DFT results

When RbLiPtF6 (P312) is calculated with HSEsol+SOC, the calculated energy band gap is 4.73 eV.

We ran PBEsol on ZrWCrC (P6̄m2) and found that its formation enthalpy is 0.02 eV/atom.

When YPt5 (Cm) (on the lattice of PuPt5) is calculated with MGGAC, the DOS within ~0.4 eV of E_F is 0.726 states/eV per atom.

When Cs₂PdTeO₆ (P3̄m1) is calculated with PET-OMAD-S (machine-learned potential), the elastic constant C44 is 1.28 GPa and the Hill-averaged Poisson ratio is 0.339.